{"compound": "Zr3Ti3Au2", "space_group": "Pmm2", "method": "r²SCAN", "worst-axis ρ_0λ [×10⁻¹⁶ Ω m²]": 22.4}